Compound & Case & Theory & Remark & Thermodynamic threshold energy at 0 K [eV] \\
\hline
gas-phase dissociative electron attachment e⁻ + Te(NH2)(OtBu) → Te(NH2)⁻ + OtBu & - & B2GP-PLYP-D3(BJ)//ωB97X-D3(BJ) & not checked against measurements & 0.92 \\
gas-phase dissociative electron attachment e⁻ + ZrH(iPr)3 → Zr(iPr)3 + H⁻ & - & ωB97M-V//ωB97X-D3(BJ) & not checked against measurements & 2.54 \\
gas-phase dissociative ionization e⁻ + MoCl4(thf)2 → MoCl3(thf)2⁺ + Cl + 2 e⁻ & thf: tetrahydrofuran & r2SCAN-D4//ωB97X-D3(BJ) & not checked against measurements & 9.20 \\
gas-phase ion-pair formation e⁻ + Mo(CO)5(thf) → Mo(CO)5⁻ + THF⁺ + e⁻ & thf: tetrahydrofuran & r2SCAN-D4//ωB97X-D3(BJ) & not checked against measurements & 7.90 \\
the gas-phase dissociative electron attachment e⁻ + YCl2(NEt2) → YCl2⁻ + NEt2 & - & B2GP-PLYP-D3(BJ)//ωB97X-D3(BJ) & not checked against measurements & 2.33 \\
gas-phase dissociative electron attachment e⁻ + BMe2Ph → BMePh + CH3⁻ & - & CCSD(T)//ωB97X-D3(BJ) & not checked against measurements & 4.35 \\
gas-phase dissociative electron attachment e⁻ + Ge(allyl)Cl3 → GeCl3⁻ + allyl & - & CCSD(T)//ωB97X-D3(BJ) & not checked against measurements & -1.04 \\
dissociative electron attachment to gas-phase ScCl3(AsH3) giving ScCl2(AsH3)⁻ (a weakly bound complex of fragments) + Cl & - & PBE0-D3(BJ)//ωB97X-D3(BJ) & not checked against measurements; another form is lower in this method & 4.39 \\
the gas-phase ion-pair formation e⁻ + AlMe2(iPr-amd) → AlMe(iPr-amd)⁺ + CH3⁻ + e⁻ & iPr-amd: N,N'-diisopropylacetamidinato & B2GP-PLYP-D3(BJ)//ωB97X-D3(BJ) & not checked against measurements & 8.39 \\
gas-phase ion-pair formation e⁻ + MnCp(CO)2(PF3) → MnCp(CO)2⁺ + PF3⁻ + e⁻ & - & B2GP-PLYP-D3(BJ)//ωB97X-D3(BJ) & not checked against measurements; the double hybrid and the other functionals disagree; a ground state's spin is unsure & 10.66 \\
gas-phase dissociative ionization e⁻ + YH(OiPr)2 → YH(OiPr)⁺ + OiPr + 2 e⁻ & - & ωB97M-V//ωB97X-D3(BJ) & not checked against measurements & 10.63 \\
gas-phase dissociative electron attachment e⁻ + TaCl3(OiPr)2 → TaCl3(OiPr) + OiPr⁻ & - & B2GP-PLYP-D3(BJ)//ωB97X-D3(BJ) & not checked against measurements & 2.79 \\
gas-phase dissociative electron attachment e⁻ + Mg(EtCp)F → Mg(EtCp)⁻ + F & - & PBE0-D3(BJ)//ωB97X-D3(BJ) & not checked against measurements & 4.90 \\
gas-phase dissociative electron attachment e⁻ + Rh(iPr-amd)(C2H4) → Rh(iPr-amd)⁻ + C2H4 & iPr-amd: N,N'-diisopropylacetamidinato & B2GP-PLYP-D3(BJ)//ωB97X-D3(BJ) & not checked against measurements; a ground state's spin is unsure & 1.79 \\
gas-phase dissociative electron attachment e⁻ + TaCl4(hfac) → TaCl3(hfac) + Cl⁻ & hfac: hexafluoroacetylacetonato & B2GP-PLYP-D3(BJ)//ωB97X-D3(BJ) & not checked against measurements & -0.11 \\
the gas-phase dissociative electron attachment e⁻ + SiF(OMe)3 → SiF(OMe)2 + OCH3⁻ & - & CCSD(T)//ωB97X-D3(BJ) & not checked against measurements & 3.89 \\
gas-phase dissociative electron attachment e⁻ + CrO2H(OiPr) → Cr(O)H(OiPr)⁻ + O & - & CCSD(T)//ωB97X-D3(BJ) & not checked against measurements; a large triples correction & 3.84 \\
the gas-phase dissociative ionization e⁻ + YCl2(NMe2) → YCl(NMe2)⁺ + Cl + 2 e⁻ & - & r2SCAN-D4//ωB97X-D3(BJ) & not checked against measurements & 11.07 \\
gas-phase dissociative electron attachment e⁻ + Sc(NMe2)3 → Sc(NMe2)2 + NMe2⁻ & - & PBE0-D3(BJ)//ωB97X-D3(BJ) & not checked against measurements & 3.17 \\
gas-phase ion-pair formation e⁻ + ZrCl3(dmae) → ZrCl3⁻ + dmae⁺ (rearranged) + e⁻ & dmae: 2-dimethylaminoethoxo & PBE0-D3(BJ)//ωB97X-D3(BJ) & not checked against measurements; a ground state's spin is unsure & 8.94 \\
the gas-phase dissociative electron attachment e⁻ + ZnCpMe → ZnMe + Cp⁻ & - & CCSD(T)//ωB97X-D3(BJ) & not checked against measurements & 1.58 \\
gas-phase dissociative ionization e⁻ + Mg(EtCp)(OH) → Mg(EtCp)⁺ + OH + 2 e⁻ & - & B2GP-PLYP-D3(BJ)//ωB97X-D3(BJ) & not checked against measurements & 11.09 \\
the gas-phase dissociative ionization e⁻ + S(NEtMe)2 → S(NEtMe) + NEtMe⁺ (rearranged) + 2 e⁻ & - & B2GP-PLYP-D3(BJ)//ωB97X-D3(BJ) & not checked against measurements & 7.12 \\
gas-phase dissociative ionization e⁻ + Ta(NtBu)(OH) → Ta(OH)⁺ + NtBu + 2 e⁻ & - & CCSD(T)//ωB97X-D3(BJ) & not checked against measurements; a large triples correction; a ground state's spin is unsure & 13.20 \\
gas-phase dissociative ionization e⁻ + NbF4(OtBu) → NbF4⁺ + OtBu + 2 e⁻ & - & ωB97M-V//ωB97X-D3(BJ) & not checked against measurements & 12.28 \\
the gas-phase dissociative electron attachment e⁻ + AsH(OiPr)2 → As(OiPr)2 + H⁻ & - & PBE0-D3(BJ)//ωB97X-D3(BJ) & not checked against measurements & 2.21 \\
gas-phase dissociative ionization e⁻ + VO(OEt)3 → VO(OEt)2⁺ + OEt + 2 e⁻ & - & r2SCAN-D4//ωB97X-D3(BJ) & not checked against measurements; a structure keeps a stray imaginary mode & 11.37 \\
gas-phase ion-pair formation e⁻ + WCl5(py) → WCl4(py)⁺ + Cl⁻ + e⁻ & py: pyridine & ωB97M-V//ωB97X-D3(BJ) & not checked against measurements & 6.48 \\
the gas-phase dissociative ionization e⁻ + PdMe2(PMe3) → PdMe2⁺ + PMe3 + 2 e⁻ & - & PBE0-D3(BJ)//ωB97X-D3(BJ) & not checked against measurements & 9.52 \\
gas-phase dissociative electron attachment e⁻ + AsCl2(NEt2) → AsCl(NEt2) + Cl⁻ & - & CCSD(T)//ωB97X-D3(BJ) & not checked against measurements & -0.22 \\
gas-phase ion-pair formation e⁻ + Si(OMe)3(Me-amd) → Si(OMe)2(Me-amd)⁺ + OCH3⁻ + e⁻ & Me-amd: N,N'-dimethylacetamidinato & r2SCAN-D4//ωB97X-D3(BJ) & not checked against measurements & 7.42 \\
gas-phase ion-pair formation e⁻ + La(NMe2)3 → La(NMe2)2⁺ + NMe2⁻ + e⁻ & - & r2SCAN-D4//ωB97X-D3(BJ) & not checked against measurements & 7.35 \\